Computed values

crystal & method & remark & segregation energy from the same defect in bulk CuAl2 (negative if bound) [eV] \\
\hline
diffusion of the interstitial C along the Σ5 (310)[001] symmetric tilt grain boundary in θ-CuAl2 & r²SCAN & not checked against measurements; some host atoms leave their sites in the lowest form & -0.29 \\